Au3Zn2 (Fdd2) was studied in r2SCAN meta-GGA, where its d$_{NN}$(Au–Zn) equals 2.67 Å. orthorhombic NbZrB$_{4}$ (Immm) was studied in r2SCAN meta-GGA, where its closest B–B contact distance equals 1.80 Å, its d$_{NN}$(Nb–B) equals 2.49 Å and its d$_{NN}$(Zr–B) equals 2.49 Å. MoRh4Ir (Cmmm) was studied in r2SCAN meta-GGA, where its d$_{NN}$(Mo–Rh) equals 2.66 Å and its d$_{NN}$(Rh–Ir) equals 2.66 Å. monoclinic V$_{2}$Nb$_{4}$C$_{3}$P$_{3}$ (C2/c) was studied in r2SCAN meta-GGA, where its d$_{NN}$(V–C) equals 2.10 Å, its d$_{NN}$(Nb–C) equals 2.19 Å and its d$_{NN}$(V–P) equals 2.47 Å. Within r2SCAN meta-GGA, monoclinic Au$_{2}$Ca$_{8}$N$_{3}$ (C2/m) is found to have a d$_{NN}$(Ca–N) of 2.41 Å and a d$_{NN}$(Ca–Au) of 2.95 Å. Within r²SCAN+U, rhombohedral V$_{3}$TiLi$_{2}$O$_{8}$ (R-3m) is found to have a d$_{NN}$(Li–O) of 1.96 Å, a d$_{NN}$(Ti–O) of 1.97 Å and a d$_{NN}$(V–O) of 1.98 Å. Within r²SCAN+U+rVV10, NiNpCl6 (P-31m) is found to have a d$_{NN}$(Ni–Cl) of 2.43 Å and a d$_{NN}$(Np–Cl) of 2.61 Å. monoclinic CuPd$_{3}$Te (P2$_{1}$/m) was studied in r2SCAN meta-GGA, where its d$_{NN}$(Pd–Cu) equals 2.59 Å and its d$_{NN}$(Pd–Te) equals 2.72 Å. Within r2SCAN meta-GGA, Ba5Nb3O3F20 (P63/m) is found to have a d$_{NN}$(Nb–O) of 1.75 Å, a closest F–F contact distance of 1.96 Å, a d$_{NN}$(Nb–F) of 1.99 Å and a d$_{NN}$(Ba–F) of 2.61 Å. orthorhombic GaCa (Cmcm) was studied in r2SCAN meta-GGA, where its closest Ga–Ga contact distance equals 2.66 Å and its d$_{NN}$(Ca–Ga) equals 3.13 Å. Within r2SCAN meta-GGA, tetragonal Ga$_{4}$PdIr$_{3}$Y$_{2}$ (P-4m2) is found to have a d$_{NN}$(Ir–Ga) of 2.44 Å, a d$_{NN}$(Pd–Ga) of 2.48 Å and a d$_{NN}$(Y–Ir) of 3.17 Å. monoclinic Cu$_{3}$Rh (C2/m) was studied in r2SCAN meta-GGA, where its closest Cu–Cu contact distance equals 2.54 Å and its d$_{NN}$(Rh–Cu) equals 2.58 Å. Within r2SCAN meta-GGA, cubic PdCaBa$_{3}$ (Pm-3m) is found to have a d$_{NN}$(Ba–Pd) of 3.16 Å and a d$_{NN}$(Ba–Ca) of 4.47 Å. Na4Tl3InO8 (R-3m) was studied in r2SCAN meta-GGA, where its d$_{NN}$(In–O) equals 2.22 Å, its d$_{NN}$(Tl–O) equals 2.29 Å and its d$_{NN}$(Na–O) equals 2.43 Å. Ag2ZrI8 (C2/m) was studied in r²SCAN+rVV10, where its d$_{NN}$(Ag–I) equals 2.75 Å, its closest I–I contact distance equals 2.75 Å and its d$_{NN}$(Zr–I) equals 2.88 Å. Within r²SCAN+rVV10, orthorhombic Ga$_{2}$SrTe$_{2}$Se$_{2}$ (Cccm) is found to have a d$_{NN}$(Ga–Se) of 2.42 Å, a d$_{NN}$(Ga–Te) of 2.63 Å and a d$_{NN}$(Sr–Se) of 3.35 Å.